copper gallium aluminum oxide Cu2GaAlO4 (P-3m1) | r²SCAN | mean Bader charge on copper atoms: 0.58 e | mean Bader charge on gallium atoms: 2.00 e | mean Bader charge on aluminum atoms: 2.58 e | mean Bader charge on oxygen atoms: -1.43 e
Hf2ZrNi2Pt2As4 (Pm) | r²SCAN | mean Bader charge on hafnium atoms: 1.75 e | mean Bader charge on zirconium atoms: 1.66 e | mean Bader charge on nickel atoms: -0.20 e | mean Bader charge on platinum atoms: -0.90 e | mean Bader charge on arsenic atoms: -0.74 e
Mn5Pd6In (P2/m) | r²SCAN | mean Bader charge on manganese atoms: 0.80 e | mean Bader charge on palladium atoms: -0.75 e | mean Bader charge on indium atoms: 0.51 e
intermetallic SrPd2Zn4 (P42/mnm) | r²SCAN | mean Bader charge on strontium atoms: 1.38 e | mean Bader charge on palladium atoms: -0.92 e | mean Bader charge on zinc atoms: 0.11 e
intermetallic LaMg2Al2 (I4/mmm) | r²SCAN | mean Bader charge on lanthanum atoms: 1.35 e | mean Bader charge on magnesium atoms: 1.36 e | mean Bader charge on aluminum atoms: -2.04 e
Ta6NbPt (Amm2) | r²SCAN | mean Bader charge on tantalum atoms: 0.23 e | mean Bader charge on niobium atoms: 0.50 e | mean Bader charge on platinum atoms: -1.89 e
K2AgPbF6 (P21/c) | r²SCAN | mean Bader charge on potassium atoms: 0.90 e | mean Bader charge on silver atoms: 1.00 e | mean Bader charge on lead atoms: 1.78 e | mean Bader charge on fluorine atoms: -0.76 e
HfVRhAl (F-43m) | r²SCAN | mean Bader charge on hafnium atoms: 1.33 e | mean Bader charge on vanadium atoms: 0.33 e | mean Bader charge on rhodium atoms: -2.53 e | mean Bader charge on aluminum atoms: 0.87 e
InTeS (Cmcm) | r²SCAN+rVV10 | mean Bader charge on indium atoms: 1.22 e | mean Bader charge on tellurium atoms: -0.24 e | mean Bader charge on sulfur atoms: -0.98 e
intermetallic Fe3Al4 (C2/m) | r²SCAN | mean Bader charge on iron atoms: -1.78 e | mean Bader charge on aluminum atoms: 1.34 e
C26H18Br2N2Ni (P-1) | r²SCAN+rVV10 | mean Bader charge on nitrogen atoms: -1.57 e | mean Bader charge on hydrogen atoms: 0.06 e | mean Bader charge on nickel atoms: 0.74 e | mean Bader charge on carbon atoms: 0.08 e | mean Bader charge on bromine atoms: -0.44 e
intermetallic Ti2Ni2Ga (Immm) | r²SCAN | mean Bader charge on titanium atoms: 1.33 e | mean Bader charge on nickel atoms: -1.14 e | mean Bader charge on gallium atoms: -0.38 e
PbF2 (lead(II) fluoride) (Fm-3m) | r²SCAN | mean Bader charge on lead atoms: 1.62 e | mean Bader charge on fluorine atoms: -0.81 e
yttrium silver germanide Y2AgGe (Amm2) | r²SCAN | mean Bader charge on yttrium atoms: 1.67 e | mean Bader charge on silver atoms: -1.55 e | mean Bader charge on germanium atoms: -1.78 e
cesium silver gold chloride Cs2AgAuCl6 (Fm-3m) | r²SCAN+rVV10 | mean Bader charge on cesium atoms: 0.87 e | mean Bader charge on silver atoms: 0.76 e | mean Bader charge on gold atoms: 0.76 e | mean Bader charge on chlorine atoms: -0.55 e
yttrium nickel silicide Y2Ni5Si4 (Fmmm) | r²SCAN | mean Bader charge on yttrium atoms: 1.74 e | mean Bader charge on nickel atoms: -0.73 e | mean Bader charge on silicon atoms: 0.04 e
zirconium rhodium arsenide Zr2RhAs (P21/m) | r²SCAN | mean Bader charge on zirconium atoms: 1.59 e | mean Bader charge on rhodium atoms: -1.75 e | mean Bader charge on arsenic atoms: -1.43 e
ordered SnSe1.5S0.5 (P-1) | r²SCAN+rVV10 | mean Bader charge on tin atoms: 1.46 e | mean Bader charge on selenium atoms: -0.68 e | mean Bader charge on sulfur atoms: -0.86 e
intermetallic LaAu8Ga4 (I4/mmm) | r²SCAN | mean Bader charge on lanthanum atoms: 1.71 e | mean Bader charge on gold atoms: -0.48 e | mean Bader charge on gallium atoms: 0.54 e
intermetallic Sc5In4 (P63/mcm) | r²SCAN | mean Bader charge on scandium atoms: 1.35 e | mean Bader charge on indium atoms: -1.68 e
iron vanadium telluride FeVTe2 (Pmna) | r²SCAN+rVV10 | mean Bader charge on iron atoms: 0.26 e | mean Bader charge on vanadium atoms: 1.03 e | mean Bader charge on tellurium atoms: -0.65 e
Hf6N5 (C2/m) | r²SCAN | mean Bader charge on hafnium atoms: 1.68 e | mean Bader charge on nitrogen atoms: -2.02 e
C7H8N2O8 (P-1) | r²SCAN+rVV10 | mean Bader charge on carbon atoms: 1.10 e | mean Bader charge on hydrogen atoms: 0.59 e | mean Bader charge on oxygen atoms: -1.24 e | mean Bader charge on nitrogen atoms: -1.27 e
C19H15BINO2 (P-1) | r²SCAN+rVV10 | mean Bader charge on carbon atoms: -0.01 e | mean Bader charge on hydrogen atoms: 0.14 e | mean Bader charge on boron atoms: 2.30 e | mean Bader charge on oxygen atoms: -1.47 e | mean Bader charge on nitrogen atoms: -1.33 e | mean Bader charge on iodine atoms: 0.10 e
intermetallic Y2RhSn (P4/mmm) | r²SCAN | mean Bader charge on yttrium atoms: 1.55 e | mean Bader charge on rhodium atoms: -1.83 e | mean Bader charge on tin atoms: -1.27 e
CsScIn2Br6 (P21/c) | r²SCAN+rVV10 | mean Bader charge on cesium atoms: 0.86 e | mean Bader charge on scandium atoms: 1.92 e | mean Bader charge on indium atoms: 0.72 e | mean Bader charge on bromine atoms: -0.70 e
intermetallic Ti5NbCo6 (Immm) | r²SCAN | mean Bader charge on titanium atoms: 1.32 e | mean Bader charge on niobium atoms: 0.74 e | mean Bader charge on cobalt atoms: -1.23 e
CoNi2ZnN (P4/mmm) | r²SCAN | mean Bader charge on cobalt atoms: 0.46 e | mean Bader charge on nickel atoms: 0.29 e | mean Bader charge on zinc atoms: 0.27 e | mean Bader charge on nitrogen atoms: -1.30 e
intermetallic CaYPt (C2/m) | r²SCAN | mean Bader charge on calcium atoms: 1.27 e | mean Bader charge on yttrium atoms: 1.38 e | mean Bader charge on platinum atoms: -2.65 e
intermetallic Sc3MnAl3Sn2 (P-62m) | r²SCAN | mean Bader charge on scandium atoms: 1.46 e | mean Bader charge on manganese atoms: -1.70 e | mean Bader charge on aluminum atoms: 0.55 e | mean Bader charge on tin atoms: -2.16 e
La2NiAu3Ge4 (P-4m2) | r²SCAN | mean Bader charge on lanthanum atoms: 1.63 e | mean Bader charge on nickel atoms: -0.25 e | mean Bader charge on gold atoms: -1.00 e | mean Bader charge on germanium atoms: -0.01 e
intermetallic CeHg3 (P63/mmc) | r²SCAN | mean Bader charge on cerium atoms: 1.53 e | mean Bader charge on mercury atoms: -0.51 e